DFT results

compound & space group & case & theory & remark & result \\
\hline
Ti$_4$TaC$_5$ & No. 87 & at 5 GPa & DFT-r2SCAN & - & volumetric strain -1.719 % \\
CoNi4Ru3 & Cmm2 & - & DFT-r2SCAN & - & computed E$_{gap}$ 0.00 eV \\
LiBa2CuAs2 & P-6m2 & on the lattice of LiBa2CuP2 & optB88-vdW & - & computed smallest direct gap 0.556 eV \\
Rb$_2$MoWCl$_{12}$ & No. 166 & - & DFT-r2SCAN & doubtful: the average over energy may be far from the value at the Fermi level itself, and can even change the other way & DOS near E$_F$ (about ±0.4 eV) 0.455 states/eV per atom \\
Na2LaBiSe4 & P2/m & - & DFT (LDA) & - & computed E$_{gap}$ 1.43 eV \\
TlBiSTe & No. 160 & - & optPBE-vdW & - & average volume per atom 32.4 A^3/atom \\
TaNbMn$_2$Ni$_4$ & No. 123 & +0.5% uniaxial strain along [001] & MACE-MPA-0 (machine-learned potential) & - & strain energy E$_s$ 0.175 meV atom⁻¹; uniaxial stress σ (positive in tension) 0.844 GPa \\
Ag$_3$Cu$_3$Pt & No. 63 & +1% biaxial strain in the (100) plane, other dimensions held & optPBE-vdW & - & DOS near E$_F$ (about ±0.4 eV) 0.314 states/eV per atom; strain energy E$_s$ 2.254 meV atom⁻¹; mean in-plane stress σ$_∥$ (positive = tensile) 2.437 GPa \\